Computed values

[TM] CaHf₄Zn₅ (P4/mmm): N(E) within ~0.2 eV of E_F = 0.420 states/eV per atom
[HISS] Ti₂In₂N(101̄1) slab (R3̄m), t_film = 5.4 Å: N(E) within ~0.2 eV of E_F = 0.660 states/eV per atom
[r²SCAN+SOC] full-Heusler ScPd₂Sn(110) slab, t_film = 6.9 Å: N(E) within ~0.2 eV of E_F = 0.448 states/eV per atom
[r²SCAN] ScAu2AgGa2 (P-3m1): N(E) within ~0.2 eV of E_F = 0.461 states/eV per atom
[LDA] Mg₂InBi(100) slab (Pmmn), t_film = 10.6 Å (remark: doubtful: the cells may differ in a second way, such as a distortion that only some of them made, so their differences needn't come from the stated change): N(E) within ~0.2 eV of E_F = 0.412 states/eV per atom
[rMS-RPBEl] La₃Co₂Ga₃(010) slab (C2/m), t_film = 10.9 Å: N(E) within ~0.2 eV of E_F = 0.744 states/eV per atom
[HSE06] HfTaB4 (P6/mmm), (11-20) surface, 9.3 Å film: N(E) within ~0.2 eV of E_F = 0.122 states/eV per atom
[HSE06] HfAuIn (Cmcm), (001) surface, 6.8 Å film: N(E) within ~0.2 eV of E_F = 0.492 states/eV per atom
[HSE06] YScAgCu(110) slab (P4mm), t_film = 4.8 Å: N(E) within ~0.2 eV of E_F = 0.763 states/eV per atom
[r²SCAN] RuPt₅Pd₄(110) slab (P4/mmm), t_film = 5.8 Å: N(E) within ~0.2 eV of E_F = 1.522 states/eV per atom
[r²SCAN+D3(BJ)-ATM] In3GaP2Sb2 (R3m): N(E) within ~0.2 eV of E_F = 0.023 states/eV per atom
[GGA-PBEsol] W₂Rh₃Zn(110) slab (P4/mmm), t_film = 7.8 Å: N(E) within ~0.2 eV of E_F = 0.884 states/eV per atom
[HSE03] Ta2CN (Cmc21), (110) surface, 12.4 Å film: N(E) within ~0.2 eV of E_F = 0.370 states/eV per atom
[r²SCAN] MgYAl(101̄0) slab (P6₃/mmc), t_film = 4.4 Å: N(E) within ~0.2 eV of E_F = 1.015 states/eV per atom
[GGA-PBEsol] Au₂Ag(100) slab (Cmcm), t_film = 8.2 Å: N(E) within ~0.2 eV of E_F = 0.300 states/eV per atom
[r²SCAN] NbCoGe(112̄0) slab (P6₃mc), t_film = 4.0 Å: N(E) within ~0.2 eV of E_F = 0.621 states/eV per atom